DFT results

We ran DFT-r2SCAN on Y2Pd3PtSi4 (P-4m2) and found that its electric field gradient V_zz at Y is 2.10 ×10²¹ V/m² and its quadrupole asymmetry parameter for yttrium is 0.24.
When RbTlO (C2/m) is calculated with r2SCAN+rVV10, the electric field gradient V_zz at Rb is 2.86 ×10²¹ V/m², the quadrupole asymmetry parameter for rubidium is 0.83, the absolute value of eQV_zz/h at the rubidium nucleus is 9.23 MHz, the max. NQR freq. (Rb) is 5.12 MHz, the electric field gradient V_zz at Tl is -33.0 ×10²¹ V/m² and the quadrupole asymmetry parameter for thallium is 0.27.
We ran r2SCAN+rVV10 on Rb2Mg2BiAs (P4mm) and found that its electric field gradient V_zz at Mg is 0.49 ×10²¹ V/m², its quadrupole asymmetry parameter for magnesium is 0.85, its absolute value of eQV_zz/h at the magnesium nucleus is 2.35 MHz, its max. NQR freq. (Mg) is 0.638 MHz, its electric field gradient V_zz at Bi is 15.9 ×10²¹ V/m² and its quadrupole asymmetry parameter for bismuth is 0.00.
We ran r2SCAN+U on LaCuZnFeO6 (Pc) and found that its electric field gradient V_zz at La is -15.1 ×10²¹ V/m², its quadrupole asymmetry parameter for lanthanum is 0.69, its absolute value of eQV_zz/h at the lanthanum nucleus is 75.0 MHz, its max. NQR freq. (La) is 15.3 MHz, its electric field gradient V_zz at Cu is -14.0 ×10²¹ V/m² and its quadrupole asymmetry parameter for copper is 0.02.